Calculated properties

non-crystalline Ga$_2$O$_3$, O atom (bonded to 3 Ga; 3.12 Å from the defect) at interstitial H (charge -1; as a hydroxyl; nearest metals Ga at 2.5 Å, Ga at 2.5 Å, Ga at 2.7 Å, Ga at 2.9 Å and Ga at 3.1 Å) by r2SCAN (remark: not checked against measurements; a learned potential made the glass; metals trap two of the electrons; without the cell's charged background, about 0.2 eV higher per unit of positive charge; with the core hole its sign may differ) → O 1s binding energy shift without final-state effects, relative to the O average in the defect-free film 0.36 eV, initial-state chemical shift of the O 1s XPS binding energy from the same atom's defect-free value -0.10 eV
a-InGaZnO (In:Ga:Zn = 1:2:1), O atom (bonded to 1 In, 1 Ga and 1 Zn; to 3 Ga without the defect; 2.73 Å from the defect) at interstitial H (charge -1; as H on metal; nearest metals Ga at 1.5 Å, Ga at 2.6 Å, Ga at 2.8 Å, Ga at 3.4 Å and Zn at 3.4 Å) by r2SCAN (remark: not checked against measurements; a learned potential made the glass; usually not the lowest form at this charge; includes a lasting rearrangement of the glass; without the cell's charged background, about 0.2 eV higher per unit of positive charge; with the core hole its sign may differ) → O 1s binding energy shift without final-state effects, relative to the O average in the defect-free film -0.54 eV, initial-state chemical shift of the O 1s XPS binding energy from the same atom's defect-free value -0.49 eV
Ga-Zn-O in the amorphous phase (Ga:Zn at. ratio 1:1), O atom (bonded to 2 Ga and 2 Zn; 2.99 Å from the defect) at interstitial H (charge +1; as a hydroxyl; nearest metals Zn at 2.2 Å, Zn at 2.5 Å, Ga at 2.7 Å, Zn at 2.7 Å and Ga at 2.8 Å) by r2SCAN (remark: not checked against measurements; a learned potential made the glass; includes a lasting rearrangement of the glass; without the cell's charged background, about 0.2 eV higher per unit of positive charge; with the core hole its sign may differ) → O 1s binding energy shift without final-state effects, relative to the O average in the defect-free film 0.58 eV, initial-state chemical shift of the O 1s XPS binding energy from the same atom's defect-free value 0.15 eV
Ga-Zn-O in the amorphous phase (Ga:Zn at. ratio 1:5), O atom (bonded to 4 Zn; 2.70 Å from the defect) at interstitial H (charge -1; as H on metal; nearest metals Zn at 1.7 Å, Ga at 1.8 Å, Zn at 2.2 Å, Zn at 3.0 Å and Zn at 3.1 Å) by r2SCAN (remark: not checked against measurements; a learned potential made the glass; usually not the lowest form at this charge; without the cell's charged background, about 0.2 eV higher per unit of positive charge; with the core hole its sign may differ) → O 1s binding energy shift without final-state effects, relative to the O average in the defect-free film -0.12 eV, initial-state chemical shift of the O 1s XPS binding energy from the same atom's defect-free value -0.10 eV
a-InGaZnO (In:Ga:Zn = 3:2:1), O atom (bonded to 1 In and 2 Ga; 2.58 Å from the defect) at interstitial H (charge -1; as a hydroxyl; nearest metals Zn at 2.4 Å, Ga at 2.4 Å, Ga at 2.5 Å, Ga at 2.7 Å and In at 2.9 Å) by r2SCAN (remark: not checked against measurements; a learned potential made the glass; metals trap two of the electrons, and in HSE06 such forms are almost never as stable as charge +1; includes a lasting rearrangement of the glass; without the cell's charged background, about 0.2 eV higher per unit of positive charge; with the core hole its sign may differ) → O 1s binding energy shift without final-state effects, relative to the O average in the defect-free film -0.41 eV, initial-state chemical shift of the O 1s XPS binding energy from the same atom's defect-free value -0.25 eV
In-Ga-O in the amorphous phase (In:Ga at. ratio 2:1), O atom (bonded to 1 In and 2 Ga; 3.47 Å from the defect) at an O vacancy (charge +2; the missing O was bonded to 2 In and 2 Ga; nearest metals In at 1.8 Å, Ga at 2.1 Å, In at 2.2 Å, Ga at 2.6 Å and Ga at 3.4 Å) by r2SCAN (remark: not checked against measurements; a learned potential made the glass; includes a lasting rearrangement of the glass; without the cell's charged background, about 0.2 eV higher per unit of positive charge; with the core hole its sign may differ) → O 1s binding energy shift without final-state effects, relative to the O average in the defect-free film 0.08 eV, initial-state chemical shift of the O 1s XPS binding energy from the same atom's defect-free value 0.01 eV
a-InGaZnO (In:Ga:Zn = 5:1:6), O atom (bonded to 1 In, 1 Ga and 1 Zn; 2.98 Å from the defect) at an O vacancy with one H 2.7 Å away (charge -1; as H on metal; the missing O was bonded to 2 In and 2 Zn; the metals nearest to the vacant site are In at 1.7 Å, Zn at 1.9 Å, In at 2.0 Å, Zn at 2.7 Å and Ga at 3.6 Å) by r2SCAN (remark: not checked against measurements; a learned potential made the glass; it may ionize in a larger cell; metals trap two of the electrons, and in HSE06 such forms are almost never as stable as charge +1; without the cell's charged background, about 0.2 eV higher per unit of positive charge; with the core hole its sign may differ) → O 1s binding energy shift without final-state effects, relative to the O average in the defect-free film 0.51 eV, initial-state chemical shift of the O 1s XPS binding energy from the same atom's defect-free value 0.25 eV
amorphous In-Zn oxide (In:Zn = 1:2), O atom (bonded to 1 In and 3 Zn; 3.78 Å from the defect) at an O vacancy (charge +2; the missing O was bonded to 4 Zn; nearest metals Zn at 2.0 Å, Zn at 2.1 Å, Zn at 2.3 Å, Zn at 2.5 Å and Zn at 3.5 Å) by r2SCAN (remark: not checked against measurements; a learned potential made the glass; includes a lasting rearrangement of the glass; without the cell's charged background, about 0.2 eV higher per unit of positive charge; with the core hole its sign may differ) → O 1s binding energy shift without final-state effects, relative to the O average in the defect-free film -0.23 eV, initial-state chemical shift of the O 1s XPS binding energy from the same atom's defect-free value -0.11 eV
a-InGaZnO (In:Ga:Zn = 10:1:1), O atom (bonded to 4 In; 2.66 Å from the defect) at an O vacancy with one H 2.6 Å away (charge -1; as H on metal; the missing O was bonded to 3 In; the metals nearest to the vacant site are In at 1.9 Å, In at 2.2 Å, In at 2.3 Å, In at 2.9 Å and Zn at 3.2 Å) by r2SCAN (remark: not checked against measurements; a learned potential made the glass; it may ionize in a larger cell; metals trap two of the electrons, and in HSE06 such forms are almost never as stable as charge +1; without the cell's charged background, about 0.2 eV higher per unit of positive charge; with the core hole its sign may differ) → O 1s binding energy shift without final-state effects, relative to the O average in the defect-free film 0.15 eV, initial-state chemical shift of the O 1s XPS binding energy from the same atom's defect-free value -0.03 eV
amorphous In-Zn oxide (In:Zn = 1:3), O atom (bonded to 2 In and 1 Zn; to 3 In and 1 Zn without the defect; 2.62 Å from the defect) at an O vacancy holding one H (charge -1; as H on metal; the missing O was bonded to 3 In and 1 Zn; nearest metals Zn at 1.8 Å, In at 1.9 Å, Zn at 2.0 Å, In at 2.8 Å and In at 3.7 Å) by r2SCAN (remark: not checked against measurements; a learned potential made the glass; it may ionize in a larger cell; metals trap two of the electrons, and in HSE06 such forms are almost never as stable as charge +1; includes a lasting rearrangement of the glass; without the cell's charged background, about 0.2 eV higher per unit of positive charge; with the core hole its sign may differ) → O 1s binding energy shift without final-state effects, relative to the O average in the defect-free film -0.31 eV, initial-state chemical shift of the O 1s XPS binding energy from the same atom's defect-free value -0.40 eV
In-Ga-O in the amorphous phase (In:Ga at. ratio 1:2), O atom (neighbours Ga at 1.85 Å (which has 4 O), Ga at 1.87 Å (4 O), In at 2.28 Å (6 O); 2.34 Å from the defect) at an O vacancy holding one H (charge +1; as H on metal; the missing O was bonded to 1 In and 2 Ga; nearest metals Ga at 1.9 Å, In at 2.3 Å, Ga at 2.5 Å, Ga at 2.8 Å and Ga at 3.5 Å) by r2SCAN (remark: not checked against measurements; a learned potential made the glass; without the cell's charged background, about 0.2 eV higher per unit of positive charge; with the core hole its sign may differ) → O 1s binding energy shift without final-state effects, relative to the O average in the defect-free film 0.08 eV, initial-state chemical shift of the O 1s XPS binding energy from the same atom's defect-free value 0.62 eV
a-InGaZnO (In:Ga:Zn = 1:4:1), O atom (bonded to 3 In; 2.69 Å from the defect) at an O vacancy (charge 0; the missing O was bonded to 3 In and 1 Ga; nearest metals Ga at 1.6 Å, In at 1.8 Å, In at 2.6 Å, In at 2.7 Å and Ga at 3.2 Å) by r2SCAN (remark: not checked against measurements; a learned potential made the glass; with the core hole its sign may differ) → O 1s binding energy shift without final-state effects, relative to the O average in the defect-free film -0.55 eV, initial-state chemical shift of the O 1s XPS binding energy from the same atom's defect-free value 0.15 eV
In-Ga-O in the amorphous phase (In:Ga at. ratio 1:5), O atom (bonded to 3 Ga; 2.66 Å from the defect) at an O vacancy holding one H (charge -1; as H on metal; the missing O was bonded to 1 In and 2 Ga; nearest metals Ga at 1.6 Å, Ga at 2.0 Å, In at 2.2 Å, Ga at 3.3 Å and Ga at 3.3 Å) by r2SCAN (remark: not checked against measurements; a learned potential made the glass; metals trap two of the electrons, and in HSE06 such forms are almost never as stable as charge +1; without the cell's charged background, about 0.2 eV higher per unit of positive charge; with the core hole its sign may differ) → O 1s binding energy shift without final-state effects, relative to the O average in the defect-free film 0.13 eV, initial-state chemical shift of the O 1s XPS binding energy from the same atom's defect-free value -0.17 eV
amorphous In-Ga-Zn oxide (In:Ga:Zn = 1:3:2), O atom (bonded to 1 Ga and 2 Zn; to 1 In, 1 Ga and 2 Zn without the defect; 2.73 Å from the defect) at an O vacancy with one H 2.2 Å away (charge -1; as H on metal; the missing O was bonded to 3 Ga; the metals nearest to the vacant site are Ga at 1.6 Å, Ga at 1.6 Å, Ga at 2.5 Å, Ga at 3.2 Å and Ga at 3.3 Å) by r2SCAN (remark: not checked against measurements; a learned potential made the glass; metals trap two of the electrons, and in HSE06 such forms are almost never as stable as charge +1; without the cell's charged background, about 0.2 eV higher per unit of positive charge; with the core hole its sign may differ) → O 1s binding energy shift without final-state effects, relative to the O average in the defect-free film 0.10 eV, initial-state chemical shift of the O 1s XPS binding energy from the same atom's defect-free value -0.39 eV
amorphous In2O3, O atom (bonded to 4 In; 3.98 Å from the defect) at an O vacancy holding one H (charge +1; as H on metal; the missing O was bonded to 4 In; nearest metals In at 2.1 Å, In at 2.1 Å, In at 2.4 Å, In at 2.5 Å and In at 3.5 Å) by r2SCAN (remark: not checked against measurements; a learned potential made the glass; without the cell's charged background, about 0.2 eV higher per unit of positive charge; with the core hole its sign may differ) → O 1s binding energy shift without final-state effects, relative to the O average in the defect-free film 0.07 eV, initial-state chemical shift of the O 1s XPS binding energy from the same atom's defect-free value 0.02 eV
Ga-Zn-O in the amorphous phase (Ga:Zn at. ratio 2:1), O atom (neighbours Ga at 1.83 Å (which has 3 O), Zn at 1.90 Å (4 O), Zn at 1.97 Å (4 O); 1.8 Å from the defect) at an O vacancy with one H 3.5 Å away (charge -1; as H on metal; the missing O was bonded to 2 Ga and 1 Zn; the metals nearest to the vacant site are Ga at 1.3 Å, Ga at 1.8 Å, Zn at 2.1 Å, Ga at 3.2 Å and Ga at 3.5 Å) by r2SCAN (remark: not checked against measurements; a learned potential made the glass; metals trap two of the electrons; without the cell's charged background, about 0.2 eV higher per unit of positive charge; with the core hole its sign may differ) → O 1s binding energy shift without final-state effects, relative to the O average in the defect-free film -0.96 eV, initial-state chemical shift of the O 1s XPS binding energy from the same atom's defect-free value -0.97 eV